Computed values

| formula | space group | system | functional | remark | result |
|---|---|---|---|---|---|
| 4H-SiC | P63mc | vacancy of Si next to interstitial F, 4H polytype, charge -3, on the Si site with 4 C at 1.88 to 1.89 Å, atom: C with 1 F at 1.42 Å and 3 Si at 1.86 to 1.89 Å, 1.4 Å from the defect | DFT (r2SCAN) | - | Bader charge of C (ground state) -1.49 e; change in the Bader charge of C (from the perfect crystal) 1.24 e |
| initially clean TiN(100) in which N is replaced by 2 O, 8.4 per square nanometre | - | recoil ejection of Ti from the surface, Ti sitting 0.61 Å below the top atom, 4-fold coordinated to substrate O, one run after a 15.6 eV kick straight out along the normal, lateral cell area 0.71 nm², 0 K | r²SCAN molecular dynamics | - | gain in potential energy (at 6.96 fs) 1.88 eV; gain in potential energy (at 14.36 fs) 2.56 eV; gain in potential energy (at 20.84 fs) 3.72 eV; gain in potential energy (at 29.42 fs) 6.07 eV; gain in potential energy (at 39.54 fs) 8.11 eV; gain in potential energy (at 49.66 fs) 8.84 eV |
| the reaction CH3CH(CH3)OH* → CH3CH(CH2)OH* + H* on Rh(111) precovered with 9.9 F per nm² | - | 1.01 nm² cell | harmonic transition-state theory on rev-vdW-DF2 | this method missed its lab check on clean surfaces' barriers; may be too fast, as any rise to the separated fragments isn't counted | log10 of the forward rate constant in s⁻¹ (200 °C) 5.5; log10 of the forward rate constant in s⁻¹ (300 °C) 6.8; log10 of the forward rate constant in s⁻¹ (400 °C) 7.7 |
| amorphous SiO2 with 4.1 OH per nm² | - | C atom (in C3H9OSi; bonded to 2 H, O and C) of the adsorbed product of the step O-H* + SiHMe(OEt)2 → O-SiHMe(OEt)* + EtOH, coverage 0.69 per nm² | PBEsol ΔSCF on r²SCAN+rVV10 geometries | not checked against measurements; one small patch, and a learned potential made the glass; the surface is metastable, as it has a lower form; the product may have lower forms | core-level C 1s binding-energy shift (relative to C bonded to 2 H, O and C in gaseous SiHMe(OEt)2) -0.09 eV |
| bare Ru(0001) surface | - | band of the symmetric C-H stretch of CH3 bonded to three Ru (one mode per cell) at the reacting site after the step AlMe2(OiPr) → AlMe(OiPr)* + Me*, simulation cell of 1.0 nm² | DFT-PBEsol | such values missed their lab check in r2SCAN+rVV10; the product may have lower forms | harmonic wavenumber 2628 cm-1 |
| Al7BN8 | Cm, monoclinic | tungsten interstitial, alloy with an ordered atomic arrangement | r²SCAN with HSE06 band edges | a lower state may be missing; spin-orbit coupling matters here, and is left out; less sure for a partly filled d or f shell; the carriers may be the host's own; a charge may not be stable; the host's gap may be too narrow | transition level above valence band (-1/-2) 4.78 eV; transition level below conduction band (-1/-2) 0.31 eV |
| hydroxylated m-ZrO2(-111) at a bridging OH coverage of 4.5 nm⁻² | - | Al atom (bonded to 2 C and Cl, and to 2 O of the surface) of intact adsorbed AlMe2Cl, θ = 0.75 nm⁻² | PBEsol ΔSCF on r²SCAN+rVV10 geometries | not checked against measurements; partly dissociated, with a bond stretched by over 18%; a bond of the surface opens | core-level Al 2p3/2 binding-energy shift (relative to Al bonded to 2 C and Cl in gaseous AlMe2Cl) -2.76 eV |
| amorphous Al2O3 between TiN(001) electrodes | - | Ti atom (bonded to 1 O at 1.97 Å and 5 N at 2.05 to 2.21 Å; bonded to the added O; in the electrode's outer plane) at interstitial O (1.9 Å into the amorphous Al2O3 from the electrode's outer plane) in a stack | PBEsol ΔSCF on r²SCAN geometries | atoms' shifts narrowly missed their lab check; one small model of the interface; the stack has a lower, rebuilt form; includes a wider rearrangement of the stack | core-level Ti 2p binding-energy shift (relative to the same atom without the defect) 0.24 eV; initial-state part of the Ti 2p shift (relative to the same atom without the defect) 0.25 eV; final-state (screening) part of the Ti 2p shift (relative to the same atom without the defect) -0.01 eV |
| unpassivated clean InAs(110) surface | - | reaction Ga(C2H5)3(g) → Ga(C2H5)2* + C2H5* (dissociative adsorption; Ga(C2H5)2 goes to the As atom and C2H5 to the In atom) at two bonded surface atoms (bare In and bare As), surface supercell of 1.57 nm² | r²SCAN+rVV10 | - | length of the new Ga-As bond in the product 2.41 Å; length of the new C-In bond in the product 2.19 Å |
| aqueous Si(OH)3-CH2Si(OH)3 + H2O reaction (Si–C cleavage, cluster model of SiC or SiCO) | - | associative mechanism, in pure water, 3 extra water molecules treated explicitly | LC-ωPBE-D3(BJ)/SMD//B3LYP-D4 | this method missed its lab check; the change with temperature is unreliable | log10 of the Eyring rate per bond in s⁻¹ (80 °C, in pure water) -15.5; log10 of the Eyring rate per bond in s⁻¹ (160 °C, in pure water) -12.1 |
| reaction (CH3)2NNH2* → N(CH3)2* + NH2* on Mo(110) precovered with 1.1 PhMe per nm² | - | A = 1.75 nm² | r²SCAN+rVV10//rev-vdW-DF2 | the same calculation in rev-vdW-DF2 missed its lab check on clean surfaces' barriers; the clean surface's cell may differ in width | energy of the transition state less that on the clean surface, both relative to the gas 0.24 eV |
| bimolecular gas-phase exchange GeH2(CH3)2 + Al(CH3)3 → GeH(CH3)3 + AlH(CH3)2 | - | - | PBE0-D3(BJ)//ωB97X-D3(BJ) | not checked against measurements | activation enthalpy at 298 K (from separated reactants, singlet path) 80.6 kJ/mol |
| ferroelectric o-phase (Pca21) Hf0.5Zr0.5O2 (001) layer between two grounded Ta-terminated TaN (111) contacts | - | 8 cation planes thick, ordered alloy, rock-salt TaN strained to fit the film, abrupt single-domain model, polarization counted from cubic fluorite, with 1/2 O removed and 1/2 F added for each outermost cation at its top interface, polarized away from the top interface, at the interface that the polarization points toward | r²SCAN+rVV10 | not checked against measurements | distance from the film's outermost cations to the electrode's first plane 2.55 Å; buckling of the electrode's first plane 0.48 Å; Bader charge of the nearer half of the electrode 1.51 e/nm²; mean Bader charge of the film's outermost O -1.33 e; greatest height of the film's O beyond its outermost cations 1.39 Å |
| amorphous oxide with a metal composition of In:Ga:Zn = 2:1:3 | - | Zn atom (bonded to 4 O; 3.74 Å from the defect) at interstitial H (charge -1; as H on metal; nearest metals Zn at 1.7 Å, Ga at 1.8 Å, In at 2.6 Å, Ga at 3.0 Å and Zn at 3.0 Å) | DFT (r2SCAN) | not checked against measurements; a learned potential made the glass; usually not the lowest form at this charge; without the cell's charged background, about 0.2 eV higher per unit of positive charge; with the core hole its sign may differ | initial-state Zn 1s binding-energy shift (relative to its element's mean in the defect-free film) 0.28 eV; initial-state Zn 1s binding-energy shift (relative to the same atom without the defect) -0.16 eV |
| layer of (100)-oriented o-Hf0.5Zr0.5O2 with an amorphous SiO2 underlayer | - | Hf atom (bonded to 6 O at 1.93 to 2.52 Å; 2.4 Å from the defect's centre; 1.4 Å into the orthorhombic Hf0.5Zr0.5O2 from the interface) at an O vacancy (charge +2; 0.4 Å into the orthorhombic Hf0.5Zr0.5O2 from the interface) in a stack | r²SCAN ΔSCF on HSE06 geometries | atoms' shifts narrowly missed their lab check; one small model of the interface; the alloy is an ordered stand-in; the frozen core made Hf's shifts 21% too large in test molecules; not converged with the cell's size | core-level Hf 4f binding-energy shift (relative to the same atom without the defect) 0.27 eV |
| CHC(O)CHC(O)O adsorbate on Pt(111) | - | - | optB88-vdW//rev-vdW-DF2 | the same calculation in rev-vdW-DF2 missed its lab check | formation energy (against CH4(g), H2O(g) and H2(g)) 6.32 eV |
| pristine Ta(110) | - | C atom (in C2H5Al; bonded to 3 H and Al) of reacted AlMe2Cl (split into C2H5Al (on Ta), H (on Ta) and Cl (on Ta)), θ = 0.81 nm⁻² | r²SCAN on r²SCAN+rVV10 geometries | other products may be lower | Bader charge of C (ground state) -0.78 e |
| the second transition state in the aqueous cleavage of the Si-O bond of Si(OH)F2-OSi(OH)3 (a cluster model of SiO2) by H2F3⁻ | - | 3 further explicit waters, etchant at 1 mol/L, associative path; at this point: H transfer | B3LYP-D4/C-PCM | - | Si-O distance (bond to the leaving group) 1.633 Å; magnitude of the imaginary frequency 538 cm-1 |
| wurtzite AlN | - | aluminum-on-nitrogen antisite, net magnetization 0 μB (q = +4), 1 μB (q = +3) | hybrid DFT (HSE06) | the same atoms are lower as another defect; one charge is never the lowest (negative U); an unsure charge correction | transition level above valence band (+4/+3) 2.52 eV; transition level below conduction band (+4/+3) 3.07 eV |
| amorphous ternary oxide containing gallium and zinc in a mole ratio of 1 to 1 | - | Zn atom (bonded to 4 O; 3.84 Å from the defect) at an O vacancy holding one H (charge +1; as H on metal; the missing O was bonded to 2 Ga and 1 Zn; nearest metals Ga at 1.8 Å, Ga at 2.7 Å, Zn at 3.0 Å, Zn at 3.5 Å and Ga at 3.6 Å) | DFT (r2SCAN) | not checked against measurements; a learned potential made the glass; without the cell's charged background, about 0.2 eV higher per unit of positive charge; with the core hole its sign may differ | initial-state Zn 1s binding-energy shift (relative to its element's mean in the defect-free film) -0.15 eV; initial-state Zn 1s binding-energy shift (relative to the same atom without the defect) 0.04 eV |
| a single Hf adatom at an A step (with a square microfacet) of Ir(111) | - | - | r²SCAN+rVV10 | this method missed its lab check on metal adatoms | adsorption energy at the step's foot, from the free atom (negative if bound) -9.753 eV |
| Si4O5N2/Si(001) | - | Si atom (bonded to 1 O at 1.62 Å, 2 N at 1.70 to 1.77 Å and 1 S at 2.12 Å; bonded to the added S; 3.6 Å into the amorphous Si4O5N2 from the interface) at an N dangling bond (backed by two Si) with S in place of the N (charge 0; 4.0 Å into the amorphous Si4O5N2 from the interface) in a stack | HSE06 ΔSCF | atoms' shifts narrowly missed their lab check; one small model of the interface; the frozen core made Si's shifts 12% too large in test molecules; includes this model's interface dipole | core-level Si 2p binding-energy shift (relative to the mean line inside the Si without the defect) 2.83 eV |
| Zr2Al2O7 (amorphous) | - | reaction Zr-O + HBr → Zr-Br + H-O of one molecule with one Zr-O bond, avg. over 3 typical bond sites | r²SCAN on r²SCAN+rVV10 geometries | the same calculation in r2SCAN+rVV10 missed its lab check on reaction energies; a learned potential made the glass; the search is unsure in glasses with a metal; at some sites the attacked bond doesn't fully break | reaction energy (from the free gas and the empty glass, negative if favourable) 3.33 eV |
| the reaction SiClCH3* → CH3* + SiCl* on Co/Si-terminated CoSi2(110) | - | - | r²SCAN+rVV10//rev-vdW-DF2 | the same calculation in rev-vdW-DF2 missed its lab check | activation barrier from the adsorbed reactant 0.96 eV |